First-principles data

Q: What does PBEsol give for Ti4Cr3N7 (I4mm) (remark: not the ground state)?
A: The lattice constant a is 2.944 Å and the lattice constant c is 28.93 Å.

Q: What does HSE06 give for InGa (Cmmm)?
A: The theoretical band gap is 0.0 eV.

Task: estimate the HSE06 result for a N<sub>O</sub> center (site 1 of 4) in BaCaSn<sub>2</sub>O<sub>6</sub> (Pmn2<sub>1</sub>) (1 in 24) (remark: doubtful: it includes the strain energy of another functional's geometry).
Answer: substitution energy 5.2 eV

Task: estimate the PBEsol result for a Pb<sub>Ag</sub> center (12-fold site) in YAg<sub>8</sub>Al<sub>4</sub> (C2/m) (1 in 16).
Answer: substitution energy 1.2 eV

Q: What does LDA give for a neutral V<sub>O</sub> center in layered antiperovskite Li<sub>7</sub>O<sub>2</sub>Br<sub>3</sub> (I4/mmm) (24-atom cell, from the pure elements) (remark: doubtful: it includes the strain energy of another functional's geometry)?
A: The formation energy is 7.0 eV.

Task: estimate the HSE12s result for a neutral N<sub>i</sub> center in Pt<sub>2</sub>Cu<sub>3</sub> (Pm) (30-atom cell).
Answer: density of states within about 0.4 eV of the Fermi level 0.323 states/eV per atom

Q: What does r2SCAN+SOC give for a (110)-oriented AgCuAu<sub>2</sub>Sn<sub>2</sub> surface (Cmme) (5.3 Å film)?
A: The work function is 4.5 eV.

Task: estimate the DD-RSH-CAM+SOC result for Cu2HgSiS4 (Pmn21).
Answer: theoretical widest gap near the Fermi level 2.100 eV and theoretical gap between filled and empty levels 2.100 eV

Task: estimate the r2SCAN result for a Nb<sub>Cr</sub> center in CrAuSe<sub>4</sub> (P2/m) (1 in 4) (remark: doubtful).
Answer: net spin moment of the cell 1.004 μB

Task: estimate the r2SCAN result for a (101)-oriented MgZr<sub>5</sub>Zn<sub>4</sub> surface (P4/mmm) (13.0 Å film).
Answer: work function 3.9 eV

Q: What does r2SCAN give for a Ni<sub>Fe</sub> center in TaFePt<sub>2</sub> (P4/mmm) (1 in 8) (remark: doubtful)?
A: The density of states within about 0.4 eV of the Fermi level is 0.595 states/eV per atom, the spin polarisation near the Fermi level is 0.54 %, the net spin moment of the cell is 7.714 μB and the largest spin moment on one atom is 2.093 μB.

Q: What does SevenNet-l3i5+D3(BJ) (machine-learned potential) give for a Bi<sub>Te</sub> center in MgTe (R-3m) (1 in 14)?
A: The substitution energy is 1.8 eV.

Task: estimate the PBEsol result for a thin film exposing the (110) face of Cs<sub>2</sub>TlMnCl<sub>6</sub> (about 8 Å thick (on the ordered crystal's own axes), with F for the outermost Cl).
Answer: theoretical band gap 1.4 eV

Q: What does r2SCAN give for a (100)-oriented Cs<sub>2</sub>PdS<sub>2</sub> surface (Cmc2<sub>1</sub>) (7.4 Å film)?
A: The electron affinity is 1.7 eV.

Q: What does optB88-vdW give for TaZn (P4/nmm)?
A: The volume is 17 Å³ per atom.

Task: estimate the HISS+SOC result for a (10-10)-oriented Mg<sub>3</sub>Y<sub>3</sub>PtSi<sub>2</sub> surface (P-62m) (12.4 Å film).
Answer: theoretical band gap 0.0 eV